Crystal; Symmetry; Case; Method; Result
Hf4NiPd7Zn4; P-43m; -; r²SCAN+rVV10; electronic density of states near the Fermi level (within about 0.4 eV) 0.525 states/eV per atom
Ti6RuTeSe; P-62c; -; optB86b-vdW; electronic density of states near the Fermi level (within about 0.4 eV) 0.980 states/eV per atom
Ni4TiHf2Ge4; Immm; [010] axis strained by +1.6%, remaining dimensions unchanged; r²SCAN+rVV10; "electronic density of states near the Fermi level (within about 0.4 eV) 0.412 states/eV per atom; strain energy 2.923 meV/atom; tension-positive uniaxial stress 4.112 GPa"
Pt12Rh2Ir; I4/m; 10 GPa; AM05; electronic density of states near the Fermi level (within about 0.4 eV) 1.486 states/eV per atom